Computed values

[PBEsol] Ca2SnPBr3 in P4/mmm: calculated VBM–CBM gap = 0.00 eV
[PBE] Pt2SSe3 in P-3m1: D(E) averaged from about 0.4 eV below to about 0.4 eV above EF = 0.236 states/eV per atom